{"compound": "Co (0001), bare", "system": "HfCl4 adsorbed on a full inhibitor layer of butanal (bound by butanal → C4H7O* + ½ H2; 6.1 per nm²), less one molecule per cell,, 1.47 nm² periodic slab model", "method": "r2SCAN+rVV10", "remark": "not checked against measurements; the reference layer relaxed to a lower form", "adsorption energy of the intact molecule, negative when bound [eV]": -0.36}
{"compound": "W (110), bare", "system": "MoCl5 adsorbed on a full inhibitor layer of butyltrihydroxysilane (bound by Si(nBu)(OH)3 → SiC4H11O3* + ½ H2; 5.4 per nm²), less one molecule per cell,, 1.48 nm² periodic slab model", "method": "r2SCAN+rVV10", "remark": "not checked against measurements; includes a rearrangement of the surface; the adsorbed precursor is ionized, so this holds only at about one per cell; the reference layer relaxed to a lower form", "adsorption energy of the intact molecule, negative when bound [eV]": -2.73}
{"compound": "Pt (111), bare", "system": "MoCl5 adsorbed on a full inhibitor layer of acetic acid (bound by AcOH → C2H3O2* + ½ H2; 7.2 per nm²), less one molecule per cell,, 1.67 nm² periodic slab model", "method": "optB88-vdW//r2SCAN+rVV10", "remark": "not checked against measurements; the adsorbed precursor is ionized, so this holds only at about one per cell", "adsorption energy of the intact molecule, negative when bound [eV]": -1.46}
{"compound": "bare TiN(100)", "system": "Si2Cl6 adsorbed, 1.16 nm² cell", "method": "rev-vdW-DF2//r2SCAN+rVV10", "remark": "not checked against measurements; the adsorbed molecule has a nearly broken bond", "adsorption energy of the intact molecule, negative when bound [eV]": -2.83}
{"compound": "methyl-terminated amorphous SiO2 with residual OH (2.8 Si-CH3 and 1.4 OH per nm²), a model of SiOCH", "system": "(tert-butylimido)tris(dimethylamido)tantalum adsorbed on a full inhibitor layer of (dimethylamino)trimethylsilane (bound by SiMe3(NMe2) + H* → SiC3H9* + C2H7N; 0.7 per nm²), 1.45 nm² periodic slab model", "method": "r2SCAN+rVV10", "remark": "not checked against measurements; one patch of a glass that a learned potential made; the slab may have a lower form", "adsorption energy of the intact molecule, negative when bound [eV]": -0.93}
{"compound": "Ru (0001), bare", "system": "HfCl4 adsorbed on a full inhibitor layer of diethyl disulfide (bound by Et2S2 → 2 C2H5S*; 2.5 per nm²), 1.57 nm² periodic slab model", "method": "r2SCAN+rVV10", "remark": "not checked against measurements; it binds more strongly between the inhibitors; the inhibitors move aside, over an unknown barrier", "adsorption energy of the intact molecule, negative when bound [eV]": -0.83}
{"compound": "amorphous Al2O3 surface with an OH density of 7.2 nm⁻²", "system": "MoOF4 adsorbed on a full inhibitor layer of acetylacetone (enol) (bound by Hacac + OH* → C5H7O2* + H2O; 3.6 per nm²), less one molecule per cell,, 1.11 nm² periodic slab model", "method": "rev-vdW-DF2//r2SCAN+rVV10", "remark": "not checked against measurements; one patch of a glass that a learned potential made; the slab has a lower form", "adsorption energy of the intact molecule, negative when bound [eV]": -0.98}
{"compound": "amorphous MoO3 with 4.1 OH per nm² (a model of molybdenum's native oxide)", "system": "tetrakis(dimethylamido)hafnium adsorbed on a full inhibitor layer of acetic acid (bound by AcOH + OH* → C2H3O2* + H2O; 4.1 per nm²), less one molecule per cell,, 1.46 nm² cell", "method": "optB88-vdW//r2SCAN+rVV10", "remark": "not checked against measurements; a structure isn't fully relaxed; its electronic state is in doubt; one patch of a glass that a learned potential made; the reference layer relaxed to a lower form", "adsorption energy of the intact molecule, negative when bound [eV]": -1.78}
{"compound": "amorphous HfO2 surface with an OH density of 6.7 nm⁻²", "system": "HfCl4 adsorbed on a full inhibitor layer of trimethoxy(propyl)silane (bound by Si(nPr)(OMe)3 + H* → SiC5H13O2* + CH4O; 2.5 per nm²), 1.19 nm² periodic slab model", "method": "r2SCAN+rVV10", "remark": "not checked against measurements; includes a rearrangement of the surface; it binds more strongly between the inhibitors; one patch of a glass that a learned potential made", "adsorption energy of the intact molecule, negative when bound [eV]": -1.09}
{"compound": "amorphous TiO2 surface with an OH density of 4.1 nm⁻²", "system": "tricarbonyl(cycloheptatriene)molybdenum adsorbed, 1.46 nm² periodic slab model", "method": "rev-vdW-DF2//r2SCAN+rVV10", "remark": "not checked against measurements; one patch of a glass that a learned potential made", "adsorption energy of the intact molecule, negative when bound [eV]": -0.88}
{"compound": "amorphous Si3N4 with surface densities of 4.3 NH2 and 4.3 NH per nm²", "system": "tris(acetylacetonato)ruthenium adsorbed on a full inhibitor layer of acetic acid (bound by AcOH + NH2* → C2H3O2* + NH3; 4.3 per nm²), 1.16 nm² periodic slab model", "method": "r2SCAN+rVV10", "remark": "not checked against measurements; crowded by its periodic images; one patch of a glass that a learned potential made; the slab has a lower form", "adsorption energy of the intact molecule, negative when bound [eV]": -0.97}
{"compound": "AlN(0001) surface terminated by NH2 on three quarters of the top Al and by NH3 on the remaining quarter", "system": "acetic acid adsorbed, 1.00 nm² periodic slab model", "method": "ωB97M-V//r2SCAN+rVV10", "remark": "not checked against measurements; the polar slab has an unscreened field", "adsorption energy of the intact molecule, negative when bound [eV]": -0.57}
{"compound": "Mo (110), bare", "system": "dicarbonyl(methylcyclopentadienyl)(nitrosyl)molybdenum adsorbed on a full inhibitor layer of acetylacetone (enol) (bound by Hacac → C5H7O2* + ½ H2; 3.3 per nm²), 1.54 nm² periodic slab model", "method": "rev-vdW-DF2//r2SCAN+rVV10", "remark": "not checked against measurements", "adsorption energy of the intact molecule, negative when bound [eV]": -0.54}
{"compound": "hydroxylated monoclinic ZrO2(-111), with 4.5 bridging OH per nm²", "system": "tricarbonyl(trimethylenemethane)ruthenium adsorbed, 1.33 nm² cell", "method": "rev-vdW-DF2//r2SCAN+rVV10", "remark": "not checked against measurements", "adsorption energy of the intact molecule, negative when bound [eV]": -0.59}
{"compound": "amorphous Ta2O5 surface with an OH density of 4.7 nm⁻²", "system": "MoCl5 adsorbed on a full inhibitor layer of bis(dimethylamino)dimethylsilane (bound by SiMe2(NMe2)2 + H* → SiC4H12N* + C2H7N; 3.1 per nm²), less one molecule per cell,, 1.27 nm² periodic slab model", "method": "r2SCAN+rVV10", "remark": "not checked against measurements; one patch of a glass that a learned potential made; the adsorbed precursor is ionized, so this holds only at about one per cell; the slab has a lower form", "adsorption energy of the intact molecule, negative when bound [eV]": -1.01}
{"compound": "Cu (111), bare", "system": "tetrakis(dimethylamido)hafnium adsorbed on a full inhibitor layer of pyridine (bound by pyridine → C5H4N* + ½ H2; 4.7 per nm²), less one molecule per cell,, 1.48 nm² periodic slab model", "method": "optB88-vdW//r2SCAN+rVV10", "remark": "not checked against measurements", "adsorption energy of the intact molecule, negative when bound [eV]": -1.17}
{"compound": "amorphous WO3 with 4.1 OH per nm² (a model of tungsten's native oxide), carrying the product of Mo(CO)6 → Mo(CO)5* + CO", "system": "H2 adsorbed, 1.46 nm² periodic slab model", "method": "optB88-vdW//r2SCAN+rVV10", "remark": "not checked against measurements; one patch of a glass that a learned potential made; the precursor's own reaction is doubtful", "adsorption energy of the intact molecule, negative when bound [eV]": -0.15}
{"compound": "Cu2O(100) with 5.6 bridging OH per nm² (a model of copper's native oxide), carrying the product of O-H* + MoCl5 → O-MoCl4* + HCl", "system": "H2 adsorbed, 1.43 nm² periodic slab model", "method": "HSE06-D3(BJ)//r2SCAN+rVV10", "remark": "not checked against measurements; its electronic state is in doubt", "adsorption energy of the intact molecule, negative when bound [eV]": -0.10}